First-principles data

Ru (P6_3/mmc, hexagonal), Cl-O complex (off-center substitutional Cl at the Ru site, interstitial O), supercell of 96 sites, pair distance 4.22 Å, 1 shared host neighbour, Cl with 4 and O with 4 neighbouring Ru
functional: r²SCAN
V_rel(pair) − ΣV_rel(isolated defects): -2.3 Å3
largest displacement among the host lattice atoms: 0.65 Å
partial charge on chlorine from Bader analysis: -0.52 e
d_min(Cl-Ru): 2.32 Å
distance of the chlorine atom from its nominal lattice position: 0.51 Å
partial charge on oxygen from Bader analysis: -0.95 e

SiBrI3 adsorbed on the (110) facet of tetragonal-phase MoSi2 terminated by molybdenum and silicon
functional: rev-vdW-DF2
remark: this method missed its lab check on binding energies
harmonic ΔG_ads at 200 °C, 10 Pa: -1.81 eV
harmonic ΔG_ads at 300 °C, 10 Pa: -1.53 eV
harmonic ΔG_ads at 400 °C, 10 Pa: -1.26 eV